DFT results

intermetallic Ru2Ni2Cu in I4/mmm, No. 139, (110) surface, 5.5 Å thick; BEEF-vdW (remark: doubtful: it includes the strain energy of another functional's geometry); surface energy: 2.38 J/m^2
intermetallic BaPdZn2 in Cmcm, No. 63, (001) surface, 7.6 Å thick; r2SCAN; surface energy: 0.73 J/m^2
intermetallic Mg5ZnGa4 in P4/mmm, No. 123, (110) surface, 9.3 Å thick; HISS (remark: doubtful: it includes the strain energy of another functional's geometry); surface energy: 0.65 J/m^2
intermetallic PtNiCu6 in C2/m, No. 12, (010) surface, 9.1 Å thick; r2SCAN; surface energy: 1.88 J/m^2
strontium gallium aluminum selenide SrGaAlSe4 in P4/nbm, No. 125, (100) surface, 7.7 Å thick; LDA (remark: doubtful: it includes the strain energy of another functional's geometry); surface energy: 0.35 J/m^2
titanium aluminum tin carbide Ti4AlSnC2 in P-6m2, No. 187, (11-20) surface, 4.6 Å thick; HSE06 (remark: doubtful: it includes the strain energy of another functional's geometry); surface energy: 2.42 J/m^2
intermetallic ScZrRuIr in F-43m, No. 216, (110) surface, 11.4 Å thick; PBEsol; surface energy: 2.23 J/m^2
intermetallic La4Pd2Ag5 in P2/m, No. 10, (100) surface, 22.1 Å thick; r2SCAN; surface energy: 0.88 J/m^2
wolframite-type ZnMoO4, (110) surface, 7.2 Å thick; HSE06; surface energy: 0.43 J/m^2
titanium silicide Ti8Si in I4/mmm, No. 139, (100) surface, 8.6 Å thick; PET-OMat-S (machine-learned potential); surface energy: 1.87 J/m^2
K2AuAgO4 in Amm2, (010) surface, 6.4 Å film; r2SCAN; surface energy: 0.26 J/m^2
intermetallic Ta4Ru in I4/m, No. 87, (100) surface, 10.8 Å thick; r2SCAN; surface energy: 2.93 J/m^2
KScSeTe in R3m, No. 160, (11-20) surface, 8.2 Å thick; r2SCAN; surface energy: 0.43 J/m^2
intermetallic HfTiMoNi in F-43m, No. 216, (110) surface, 8.8 Å thick; HISS (remark: doubtful: it includes the strain energy of another functional's geometry); surface energy: 2.41 J/m^2
Ga5AlN3Sb3 in Cm, No. 8, (010) surface, 16.7 Å thick; r²SCAN+D3(BJ)+SOC (remark: doubtful: it includes the strain energy of another functional's geometry); surface energy: 0.47 J/m^2
BaSbAs in P3m1, No. 156, (11-20) surface, 14.4 Å thick; PBEsol; surface energy: 0.33 J/m^2
intermetallic SrRh2Ga2 in I4/mmm, No. 139, (100) surface, 6.5 Å thick; SOGGA (remark: doubtful: it includes the strain energy of another functional's geometry); surface energy: 1.52 J/m^2
intermetallic ZrAuGa in Pnma, No. 62, (010) surface, 8.0 Å thick; r²SCAN+D3(BJ)-ATM; surface energy: 2.11 J/m^2
Mg8La in I4/mmm, (110) surface, 20.3 Å film; HSE06 (remark: doubtful: it includes the strain energy of another functional's geometry); surface energy: 0.76 J/m^2
HgTl in Pm-3m, (110) surface, 5.3 Å film; SG4; surface energy: 0.34 J/m^2
magnesium cadmium telluride Mg2CdTe3 in Cc, No. 9, (010) surface, 20.5 Å thick; HISS (remark: doubtful: it includes the strain energy of another functional's geometry); surface energy: 0.33 J/m^2
intermetallic TaNb2Co9 in R-3m, No. 166, (0001) surface, 6.2 Å thick; MACE-MPA-0 (machine-learned potential); surface energy: 2.25 J/m^2
intermetallic La3Ir in Pnma, No. 62, (100) surface, 11.0 Å thick; mBEEF (remark: doubtful: it includes the strain energy of another functional's geometry); surface energy: 0.90 J/m^2
zirconium niobium nitride ZrNb2N in P4/nmm, No. 129, (100) surface, 9.8 Å thick; r²SCAN+SOC; surface energy: 2.41 J/m^2
SrPd2Sb2 in P4/nmm, (100) surface, 13.9 Å film; MS-B86bl (remark: doubtful: it includes the strain energy of another functional's geometry); surface energy: 0.67 J/m^2
Ti3TaC2N2 in R-3m, No. 166, (11-20) surface, 7.6 Å thick; HSE06 (remark: doubtful: it includes the strain energy of another functional's geometry); surface energy: 3.32 J/m^2
potassium magnesium cadmium arsenide KMg2Cd2As3 in R-3m, No. 166, (11-20) surface, 8.8 Å thick; HSE06; surface energy: 0.47 J/m^2
intermetallic Pd3Ag4 in Immm, No. 71, (010) surface, 9.9 Å thick; MS-PBEl (remark: doubtful: it includes the strain energy of another functional's geometry); surface energy: 1.27 J/m^2
yttrium iridium phosphide YIr2P2 in P4/nmm, No. 129, (100) surface, 8.2 Å thick; HSE06 (remark: doubtful: it includes the strain energy of another functional's geometry); surface energy: 1.38 J/m^2
Sc5GeTe5 in C2/m, No. 12, (100) surface, 12.1 Å thick; HISS (remark: doubtful: it includes the strain energy of another functional's geometry); surface energy: 0.99 J/m^2
CoPt2Ni2 in R3m, (11-20) surface, 6.6 Å film; MACE-MPA-0 (machine-learned potential); surface energy: 2.12 J/m^2
CdHg2Se2Te in Cmc2_1, No. 36, (110) surface, 19.8 Å thick; sX-LDA (remark: doubtful: it includes the strain energy of another functional's geometry); surface energy: 0.28 J/m^2